crystal & space group & case & expt. & method & remark & result \\
\hline
SrAs$_{2}$O$_{6}$ & #162 & pressurized to 8 GPa & - & LDA & - & (V − V$_{0}$)/V$_{0}$ -5.584 % \\
MnCuTe$_{2}$ & #164 & +4.5% shear, axes [11-20] and [0001] & - & LDA & - & mean density of states in a window of roughly ±0.2 eV centred on E$_{F}$ 0.668 states/eV per atom; average band velocity magnitude at E$_{F}$ 3.850 10⁵ m/s; near-E$_{F}$ spin polarization -12.20 %; maximum site-projected spin moment 3.674 μ_B \\
TiSnS$_{4}$ & #65 & - & - & MACE-MPA-0 (machine-learned potential) & - & atomic volume 21.5 A^3/atom \\
Fe$_{3}$CoNi$_{2}$ & #47 & pressurized to 7.5 GPa & - & CHGNet 0.3.0 (machine-learned potential) & - & atomic volume 10.4 A^3/atom \\
calcium metaantimonate (CaSb$_{2}$O$_{6}$) & #162 & cell parameters taken from PbSb$_{2}$O$_{6}$ & unstrained CaSb2O6 (layered structure, P-31m): band gap 3.6 eV & HSE06 & - & calculated E$_{gap}$ 4.30 eV \\
MgHf$_{2}$O$_{5}$ & #63 & ε_[001] = +2.25%, uniaxial & - & PBEsol & - & calculated E$_{gap}$ 4.88 eV \\
α′-Ag$_{3}$In & - & - & - & LDA & without LO-TO splitting & highest Γ-point phonon frequency 176 cm-1 \\
Fe$_{3}$CoPdAu & #38 & - & - & PBEsol & - & calculated E$_{gap}$ 0.00 eV \\